{"compound": "rutile tin dioxide", "space_group": "No. 136", "system": "substitutional Zn on the Sn site (ZnSn), charge 0, spin 1, about C2v symmetry, nucleus: Sn with 6 O at 2.01 to 2.08 Å, 4.71 Å from the atom with the most spin, mean of 2 alike", "method": "HSE06 hybrid DFT", "remark": "a lower, rearranged state exists; the isotropic part lacks core polarization", "isotropic ¹¹⁹Sn hyperfine coupling a [MHz]": 7.12, "axial ¹¹⁹Sn hyperfine coupling b (A∥ = a + 2b) [MHz]": 0.14}